Computed values

Crystal & System & Functional & Remark & Result \\
\hline
am-Al2O3 with a surface OH concentration of 7.2 per nm² & N atom (in a molecule with no bond to the surface; bonded to 2 C and Si; accepting an H bond from O) of intact adsorbed SiH3(NiPr2), coverage 0.90 per nm² & PBEsol ΔSCF on r2SCAN+rVV10 geometries & not checked against measurements; one small patch, and a learned potential made the glass; the surface is metastable, as it has a lower form & N 1s photoelectron binding-energy shift ΔE_b, taking N bonded to 2 C and Si in gaseous SiH3(NiPr2) as zero -0.03 eV \\
pristine copper (111) substrate & N atom (bonded to 2 H and C, and to Cu of the surface) of intact adsorbed (3-aminopropyl)triethoxysilane, coverage 0.67 per nm² & PBEsol ΔSCF on r2SCAN+rVV10 geometries & not checked against measurements & core-level N 1s binding-energy shift (relative to N bonded to 2 H and C in gaseous APTES, after adding the adsorbate-free surface's work function) 0.01 eV \\